DFT results

With DFT (r2SCAN), we obtain for YAgF4 (space group Cmmm) a r2SCAN gap without the coupling of 2.77 eV.
Calculations on Sr2CaP2 (space group Ibam) with DFT (r2SCAN) yield a r2SCAN gap without the coupling of 1.58 eV.
Calculations on ZrTe2S6 (space group C2/m) with DFT (r2SCAN) yield a r2SCAN gap without the coupling of 1.14 eV.
With DFT (r2SCAN), we obtain for PbPtBr6 (space group C2/c) a r2SCAN gap without the coupling of 1.76 eV.
Calculations on vanadium(V) fluoride (space group P2_12_12_1) with DFT (r2SCAN) yield a r2SCAN gap without the coupling of 3.46 eV.
With DFT (r2SCAN), we obtain for HfS2Cl2 (space group C2/m) a r2SCAN gap without the coupling of 1.88 eV.